Within r2SCAN+rVV10, the etch step (*O)SiF3 + HF(g) + HF(g) → *OH + HF(g) + SiF4(g) (HF breaking the last Si-O back bond, with a second HF as the proton's relay; once the site has reacted with 1 HF) on amorphous SiO2 with a surface F coverage of 4.1 nm⁻² (Si site with initial Si-F bond lengths of 1.56, 1.57 and 1.57 Å and Si-O of 1.61 Å, cleavage of the 1.61 Å bond, 1.45 nm² surface cell) (remark: one patch of a glass that a learned potential made; one site of one small amorphous model; the surface is metastable, as it has a lower form) is found to have an out-of-plane dipole change per cell at the transition state (relative to the surface before reaction, positive outwards) of 0.09 e Å and a change in outward dipole moment per cell after the reaction step and removal of any gaseous product, relative to the surface before the step of 0.42 e Å. Within r2SCAN+rVV10, the etch step (*Si)2SnCl2 → the surface without it + SnCl2(g) (SnCl2 leaving; once the site has reacted with 1 Cl2; Sn in place of the reacting Si atom) on (2×1) Si(100) with one chlorine atom chemisorbed on each atom of the surface dimers (1.18 nm² surface cell) (remark: includes the strain of a crowded layer) is found to have a change in outward dipole moment per cell after the reaction step and removal of any gaseous product, relative to the surface before the step of 0.12 e Å. The etch step (*Ge)(*GeH)(*Si)SiH + F2(g) → (*GeH)(*Si)SiHF + *GeF (F2 breaking the Si-Ge back bond) on H-terminated Si0.5Ge0.5(100)-(2×1) with one H per dimer atom (central Si, starting bonds to H/Si/Ge/Ge = 1.49/2.36/2.40/2.45 Å, dissociation of the 2.40 Å bond, 1.22 nm² per cell) was studied in r2SCAN+rVV10 (remark: one random arrangement of the alloy), where its change in outward dipole moment per cell after the reaction step and removal of any gaseous product, relative to the surface before the step equals -0.21 e Å. Within r2SCAN+rVV10, the etch step (*N)2SnF2 + HF(g) → (*N)SnF3···*NH (HF adding across the Sn-N back bond; once the site has reacted with 1 HF; Sn in place of the reacting Si atom; the site also has a dative bond to *NH2) on β-Si3N4(0001) surface with 6.0 NH2 groups and 6.0 NH groups per nm² (1.50 nm² surface cell) is found to have a change in outward dipole moment per cell from the initial surface to the adsorbed products of -0.21 e Å.